First-principles data

When monolayer In2Se3-tet stacked on monolayer PbBi<sub>2</sub>Te<sub>4</sub> is calculated with r2SCAN+rVV10 with HSE06 band edges (remark: this method failed a lab check: barrier for holes), the hole barrier from the lower sheet into the upper is -0.026 eV.
When monolayer WSeTe stacked on monolayer BiTeI is calculated with r2SCAN+rVV10 with HSE06 band edges (remark: unreliable, as it has next to no gap; this method failed a lab check: barrier for holes), the hole barrier from the lower sheet into the upper is -1.576 eV.
We ran r2SCAN+rVV10 with HSE06 band edges on monolayer GaSe stacked on monolayer PbBi<sub>2</sub>Te<sub>4</sub> (remark: this method failed a lab check: barrier for holes) and found that its hole barrier from the lower sheet into the upper is 0.827 eV.
When monolayer SnS stacked on monolayer Bi<sub>2</sub>Te<sub>2</sub>S is calculated with r2SCAN+rVV10 with HSE06 band edges (remark: unreliable, as it has next to no gap; this method failed a lab check: barrier for holes), the hole barrier from the lower sheet into the upper is -0.424 eV.
When monolayer ZrSe<sub>2</sub> stacked on monolayer BiITe is calculated with r2SCAN+rVV10 with HSE06 band edges (remark: this method failed a lab check: barrier for holes), the hole barrier from the lower sheet into the upper is 0.210 eV.